DFT results

PBEsol run on Cu2Mn2GeSb in No. 25, (100) biaxial strain, ε = +1% finished: a-axis lattice constant = 3.695 Å, unit cell dimension b = 3.872 Å, lattice parameter c = 6.213 Å, D_calc = 8.057 g/cm³, average nearest-neighbor distance = 2.531 Å, minimum first-shell coordination distance d_min of Cu = 2.513 Å
LDA run on InAlSb2 in No. 115 finished: a-axis lattice constant = 4.451 Å, lattice parameter c = 6.279 Å, D_calc = 5.143 g/cm³, average nearest-neighbor distance = 2.697 Å, minimum first-shell coordination distance d_min of Al = 2.669 Å, longest Al–neighbour distance in the first coordination sphere = 2.669 Å